Computed values

At the PBEsol level, YPdAuIn (F-43m, #216) shows a D(E) averaged from about 0.2 eV below to about 0.2 eV above E_F of 0.515 states/eV per atom and a Fermi velocity averaged over the Fermi surface of 6.821 10⁵ m/s.

According to r²SCAN, the (101) face of Nb4VGa3 (I4/mcm, #140) (8.9 Å thin film) has a D(E) averaged from about 0.2 eV below to about 0.2 eV above E_F of 0.881 states/eV per atom.

According to HISS, DyAu2In (Fm-3m, #225) has a D(E) averaged from about 0.2 eV below to about 0.2 eV above E_F of 1.874 states/eV per atom, a spin polarisation of the electronic states near the Fermi level of -84.68 % and a highest spin moment of any atom of 5.011 μ_B.

At the r²SCAN level, the (10-10) face of La3IrNi2Zn3 (P-62m, #189) (12.3 Å thin film) shows a D(E) averaged from about 0.2 eV below to about 0.2 eV above E_F of 0.694 states/eV per atom.

At the r²SCAN level, the (010) surface of NbVMo2B4 (Amm2) (7.9 Å film) shows a D(E) averaged from about 0.2 eV below to about 0.2 eV above E_F of 0.707 states/eV per atom.

At the vdW-DF-C09 level, a (110) film of TiAg2Al (about 8 Å thick, with W for the outermost Ti) (remark: doubtful) shows a D(E) averaged from about 0.2 eV below to about 0.2 eV above E_F of 0.834 states/eV per atom.

At the AM05 level, PtCuZn3 (C2/c, #15) shows a D(E) averaged from about 0.2 eV below to about 0.2 eV above E_F of 0.301 states/eV per atom.

At the MVS level, the (010) face of BaPt2AsSb (P21/m, #11) (6.9 Å thin film) (remark: doubtful: the cell's symmetry or starting geometry may have kept it from a lower structure) shows a D(E) averaged from about 0.2 eV below to about 0.2 eV above E_F of 0.573 states/eV per atom.

According to PBEsol+SOC, an atomically thin sheet of MnSnSe4 (C2/m, #12) (2-layer) has a D(E) averaged from about 0.2 eV below to about 0.2 eV above E_F of 0.286 states/eV per atom, a highest spin moment of any atom of 3.024 μ_B and a magnitude of the largest atomic orbital magnetic moment of 0.036 μ_B.

At the r2SCAN+rVV10 level, Ti2PtNiAl2 (P-6m2, #187) shows a D(E) averaged from about 0.2 eV below to about 0.2 eV above E_F of 0.724 states/eV per atom.

According to GAM, ScV4Ru5 (P4/mmm) has a D(E) averaged from about 0.2 eV below to about 0.2 eV above E_F of 1.216 states/eV per atom.

At the N12 level, the (10-10) face of Ti2TaC2N (P-3m1, #164) (8.0 Å thin film) shows a D(E) averaged from about 0.2 eV below to about 0.2 eV above E_F of 0.450 states/eV per atom.

According to PBEsol+D3(BJ), the (101) face of Mg5Zn4Al4 (I4/m, #87) (7.6 Å thin film) (remark: doubtful) has a D(E) averaged from about 0.2 eV below to about 0.2 eV above E_F of 0.421 states/eV per atom.

At the HSE06 level, the (11-20) surface of SrCoGe2 (R-3m) (8.0 Å film) shows a D(E) averaged from about 0.2 eV below to about 0.2 eV above E_F of 0.274 states/eV per atom and a spin polarisation of the electronic states near the Fermi level of 8.79 %.

According to HISS, Pd4AuIn (C2/m) has a D(E) averaged from about 0.2 eV below to about 0.2 eV above E_F of 0.264 states/eV per atom.

At the HSE06 level, CaMgAuIn (Cmc21, #36) shows a D(E) averaged from about 0.2 eV below to about 0.2 eV above E_F of 0.337 states/eV per atom.

According to HISS, HfZrSn (P-62m) has a D(E) averaged from about 0.2 eV below to about 0.2 eV above E_F of 0.375 states/eV per atom.

At the r²SCAN level, the (110) surface of TiMn2Sb (Fm-3m) (4.2 Å film) (remark: doubtful) shows a D(E) averaged from about 0.2 eV below to about 0.2 eV above E_F of 0.404 states/eV per atom, a spin polarisation of the electronic states near the Fermi level of -5.73 % and a highest spin moment of any atom of 3.662 μ_B.

At the HSE06 level, the (10-10) face of Ti2Ru3Ga (P-3m1, #164) (7.4 Å thin film) shows a D(E) averaged from about 0.2 eV below to about 0.2 eV above E_F of 0.343 states/eV per atom.

At the EV93 level, AuCuIn4 (P4/mmm, #123) shows a D(E) averaged from about 0.2 eV below to about 0.2 eV above E_F of 0.340 states/eV per atom.

At the r²SCAN level, the (0001) face of Ti6Bi2N (P-3m1, #164) (19.2 Å thin film) shows a D(E) averaged from about 0.2 eV below to about 0.2 eV above E_F of 1.089 states/eV per atom.

At the r²SCAN level, the (001) surface of CoCrP2 (P21/m) (11.6 Å film) shows a D(E) averaged from about 0.2 eV below to about 0.2 eV above E_F of 0.779 states/eV per atom.

According to PBEsol, the (100) face of Sr2Cu2Zn (Immm, #71) (6.3 Å thin film) has a D(E) averaged from about 0.2 eV below to about 0.2 eV above E_F of 0.635 states/eV per atom.

At the HISS level, the (10-11) face of W7Cr6 (R-3m, #166) (12.4 Å thin film) shows a D(E) averaged from about 0.2 eV below to about 0.2 eV above E_F of 0.638 states/eV per atom.